{"formula": "MnAuTe2", "sg": "#11", "xc": "r2SCAN+rVV10", "resistivity–mean free path product along the worst axis [×10⁻¹⁶ Ω m²]": 963}
{"formula": "La6SbSe3S2", "sg": "#12", "xc": "r2SCAN+rVV10", "resistivity–mean free path product along the worst axis [×10⁻¹⁶ Ω m²]": 26.3}
{"formula": "CuNiSe2", "sg": "Pc", "xc": "DFT-r2SCAN", "resistivity–mean free path product along the worst axis [×10⁻¹⁶ Ω m²]": 25.2, "current spin polarization [%]": 42}
{"formula": "Hf4VIn3", "sg": "P4/mmm", "xc": "DFT-r2SCAN", "resistivity–mean free path product along the worst axis [×10⁻¹⁶ Ω m²]": 36.8}
{"formula": "LaCoAsN", "sg": "#129", "xc": "DFT-r2SCAN", "resistivity–mean free path product along the worst axis [×10⁻¹⁶ Ω m²]": 32.0, "current spin polarization [%]": 26}
{"formula": "MgZrPd2Cu2Al2", "sg": "#115", "xc": "DFT-r2SCAN", "resistivity–mean free path product along the worst axis [×10⁻¹⁶ Ω m²]": 14.2}
{"formula": "ordered Ta0.5Nb1.5Se", "sg": "#12", "xc": "DFT-r2SCAN", "resistivity–mean free path product along the worst axis [×10⁻¹⁶ Ω m²]": 32.2}
{"formula": "Fe3Pd12Ga", "sg": "P4/mmm", "xc": "DFT-r2SCAN", "resistivity–mean free path product along the worst axis [×10⁻¹⁶ Ω m²]": 20.1, "current spin polarization [%]": 46}
{"formula": "Ba12Rh5Ag", "sg": "#12", "xc": "r2SCAN+rVV10", "resistivity–mean free path product along the worst axis [×10⁻¹⁶ Ω m²]": 39.7}
{"formula": "BaMg7Al5", "sg": "#44", "xc": "DFT-r2SCAN", "resistivity–mean free path product along the worst axis [×10⁻¹⁶ Ω m²]": 21.0}
{"formula": "MnNiPd2", "sg": "#123", "xc": "DFT-r2SCAN", "resistivity–mean free path product along the worst axis [×10⁻¹⁶ Ω m²]": 9.00, "current spin polarization [%]": 38}
{"formula": "BaSc2P2", "sg": "P-3m1", "xc": "r2SCAN+rVV10", "resistivity–mean free path product along the worst axis [×10⁻¹⁶ Ω m²]": 49.3}